{"formula": "fcc gold", "case": "point defect Cu_Au, 1 in 27", "xc": "vdW-DF", "remark": "doubtful", "density of states within about 0.4 eV of the Fermi level [states/eV per atom]": 0.324}
{"formula": "GeSi3O8", "sg": "P-4, No. 81", "case": "point defect B_Si (site 2 of 2), 1 in 6", "xc": "GGA-PBE", "net spin moment of the cell [μB]": 1, "largest spin moment on one atom [μB]": 0.370}
{"formula": "platinum ditelluride(11-20) surface", "sg": "P-3m1, No. 164", "case": "4.1 Å film", "xc": "GGA-PBE", "surface energy [J/m2]": 0.49}
{"formula": "sodium octafluoroprotactinate(V)", "sg": "I4/mmm, No. 139", "case": "point defect Sr_Na (site 1 of 2), 1 in 6", "xc": "B3LYP", "calculated widest gap near the Fermi level [eV]": 5.781, "net spin moment of the cell [μB]": 1, "largest spin moment on one atom [μB]": 0.533}
{"formula": "InGaAlAs3", "sg": "Cm", "case": "(010) surface, 8.3 Å film", "xc": "PBE+D3", "electron affinity [eV]": 3.70}
{"formula": "aluminum antimonide(110) surface", "sg": "Cmcm, No. 63", "case": "4.2 Å film", "xc": "LDA", "remark": "doubtful: it includes the strain energy of another functional's geometry", "surface energy [J/m2]": 0.42}
{"formula": "WMoN2(11-20) surface", "sg": "P6_3/mmc, No. 194", "case": "4.3 Å film", "xc": "GGA-PBE", "work function [eV]": 4.16}
{"formula": "MoW2O9", "sg": "P-3m1, No. 164", "xc": "GGA-PBE", "remark": "doubtful: it includes the strain energy of another functional's geometry", "energy of mixing from WO3 and MoO3 in the Pm-3m structure [meV/atom]": 1.917}